First-principles data

| Crystal | Symmetry | System | Method | Remark | Result | lab value |
|---|---|---|---|---|---|---|
| SrCoPO₂ | P4/mmm | - | PET-OMat-S (machine-learned potential) | - | lowest optical phonon at the zone centre (negative if imaginary) -123.3 cm⁻¹ | - |
| Ba₂PbSnO₆ | P4/mmm | - | SevenNet-l3i5 (machine-learned potential) | - | lowest optical phonon at the zone centre (negative if imaginary) 70.47 cm⁻¹ | - |
| PbHgSeTe | R3m | - | PET-OMat-S (machine-learned potential) | - | lowest optical phonon at the zone centre (negative if imaginary) 34.12 cm⁻¹ | - |
| hcp iron | - | - | PET-OMAD-S (machine-learned potential) | - | lowest optical phonon at the zone centre (negative if imaginary) 246.9 cm⁻¹ | - |
| KRbAu₂ | Fm3̄m | - | DFT (LDA) | - | lowest optical phonon at the zone centre (negative if imaginary) 34.68 cm⁻¹ | - |
| RbAgCl₂ | P3̄m1 | - | DFT-PBEsol | - | lowest optical phonon at the zone centre (negative if imaginary) 54.69 cm⁻¹ | - |
| WMoSe₄ | - | atomically thin sheet, strained -2% along both in-plane axes | DFT-PBE | - | lowest optical phonon at the zone centre (negative if imaginary) 105.2 cm⁻¹ | - |
| gallium(III) phosphide | R3̄m | (112̄0)-plane biaxial strain: +1%, cell clamped out of plane | DFT-PBEsol | - | lowest optical phonon at the zone centre (negative if imaginary) 71.60 cm⁻¹ | - |
| SnPb₅Si₂ | P3m1 | - | PET-OMat-S (machine-learned potential) | - | lowest optical phonon at the zone centre (negative if imaginary) 16.30 cm⁻¹ | - |
| ZrOS | P213 | - | DFT-PBEsol | - | lowest optical phonon at the zone centre (negative if imaginary) 137.6 cm⁻¹ | - |
| ZrHf₃O₈ | P2/m | cell parameters taken from ZrTi₃O₈ | MACE-MPA-0 (machine-learned potential) | - | lowest optical phonon at the zone centre (negative if imaginary) 77.25 cm⁻¹ | - |
| antiperovskite Ti₃AlN | - | uniaxially strained by +1% along [110] | DFT (LDA) | - | lowest optical phonon at the zone centre (negative if imaginary) 179.3 cm⁻¹ | - |
| ZrSi₄C₅ | R3m | - | PET-OMat-S (machine-learned potential) | - | lowest optical phonon at the zone centre (negative if imaginary) 52.19 cm⁻¹ | - |
| SrHfP₂ | R3̄m | P = 0.5 GPa | DFT-PBEsol | - | lowest optical phonon at the zone centre (negative if imaginary) 109.0 cm⁻¹ | - |
| silicon dioxide | Fddd | -0.5% isotropic strain within the (001) plane | DFT-PBEsol | - | lowest optical phonon at the zone centre (negative if imaginary) -38.20 cm⁻¹; mean electronic relative permittivity 2.373; long-wavelength refractive index (mean over directions) 1.541 | unstrained SiO2 (α-quartz, P3121): electronic permittivity 2.4, refractive index 1.5442 (at 589.2 nm) |
| LiSrLaHf₃O₉ | P3m1 | - | SevenNet-0 (machine-learned potential) | - | lowest optical phonon at the zone centre (negative if imaginary) -163.5 cm⁻¹ | - |
| zinc dichloride | P3̄m1 | - | DFT (LDA) | - | lowest optical phonon at the zone centre (negative if imaginary) 136.2 cm⁻¹ | - |
| t-tellurium | - | - | DFT (LDA) | - | lowest optical phonon at the zone centre (negative if imaginary) 82.82 cm⁻¹ | - |
| In₂PAs | P4̄m2 | uniaxially strained by +1.5% along [001] | DFT-PBEsol | - | lowest optical phonon at the zone centre (negative if imaginary) 58.68 cm⁻¹ | - |
| NaPO3 | R-3c | - | DFT-PBEsol | doubtful | lowest optical phonon at the zone centre (negative if imaginary) 130.7 cm⁻¹ | - |
| KPb₂PCl₂ | P6̄m2 | P = 2 GPa | PBE+D3(BJ) | - | lowest optical phonon at the zone centre (negative if imaginary) 49.62 cm⁻¹ | - |
| ScInGa₂O₆ | P3̄m1 | - | DFT-PBEsol | - | lowest optical phonon at the zone centre (negative if imaginary) 95.26 cm⁻¹; mean electronic relative permittivity 4.515; long-wavelength refractive index (mean over directions) 2.125; birefringence (extraordinary less ordinary index) -0.017 | - |
| Li2ZnNbO4 | P-6m2 | - | PET-OMat-S (machine-learned potential) | - | lowest optical phonon at the zone centre (negative if imaginary) 55.80 cm⁻¹ | - |
| tungsten(VI) oxide | Pm3̄m | (110)-plane biaxial strain: +2%, cell clamped out of plane | DFT-PBEsol | - | lowest optical phonon at the zone centre (negative if imaginary) -347.0 cm⁻¹ | - |